Calculated properties

At the HSE06 level, the (11-20) surface of GaAlAs2 (P-3m1) (5.6 Å film) (remark: doubtful: the cell's symmetry or starting geometry may have kept it from a lower structure) shows a density of electronic states g(E) within roughly 0.2 eV on either side of the Fermi level of 0.389 states/eV per atom. At the HISS level, In₅GaTeSe₅ (Cm) shows a computed smallest direct gap of 1.472 eV and a hole effective mass (harmonic mean over directions) of 0.306 m_e. According to HSE06, a Gd-on-La substitution (GdLa) in La₂ZnGe (Fm3̄m) (1 in 16) has a density of electronic states g(E) within roughly 0.4 eV on either side of the Fermi level of 0.517 states/eV per atom, a spin polarization near EF of 0.84 %, a total magnetization of the cell of 7.272 Bohr magnetons and a maximum atom-resolved spin moment of 7.323 Bohr magnetons. At the BEEF-vdW level, Sc₅SiTe₅ (C2/m) (remark: doubtful: it includes the strain energy of another functional's geometry) shows a formation enthalpy of -1.09 eV per atom. According to BEEF-vdW, a RbLi₂AcBi₂(112̄0) slab (P3̄m1) (9.8 Å film) (remark: doubtful: it includes the strain energy of another functional's geometry) has an E_surf of 0.51 J/m². According to r2SCAN+D3(BJ), a neutral O vacancy (next to 1 V) in VNbW2O10 (P4mm) (28-atom cell) has a total magnetization of the cell of 2 Bohr magnetons and a maximum atom-resolved spin moment of 1.501 Bohr magnetons. According to r2SCAN, a Ba₂Zn(110) slab (I4/mmm) (5.7 Å film) has a nearest-neighbor distance averaged over all atoms of 3.302 Å, a distance between the top and bottom atomic planes of the slab of 3.064 Å and a shortest interatomic distance d_min of 3.302 Å. At the PBEsol level, a Ti-on-Hf substitution (TiHf) in Ca₃HfPd₄ (P4/mmm) (1 in 4) shows a density of electronic states g(E) within roughly 0.4 eV on either side of the Fermi level of 0.527 states/eV per atom. According to r2SCAN, the (10-10) surface of ScPdGa (P-62m) (12.6 Å film) has a nearest-neighbor distance averaged over all atoms of 2.656 Å, a distance between the top and bottom atomic planes of the slab of 10.91 Å and a shortest interatomic distance d_min of 2.584 Å. According to rev-vdW-DF2, an isolated sheet of CuCN₂ (Cmcm) (1 layer) has a formation enthalpy of 0.40 eV per atom. According to HSE06, Nb substituting for Ta (site 1 of 2) in TaIr3 (R-3m) (1 in 12) has a density of electronic states g(E) within roughly 0.4 eV on either side of the Fermi level of 0.287 states/eV per atom. At the vdW-DF level, Sb substituting for Sn (next to 11 Ag and 1 Sn) in Ag8Sn3 (C2/m) (1 in 9) shows a density of electronic states g(E) within roughly 0.4 eV on either side of the Fermi level of 0.309 states/eV per atom.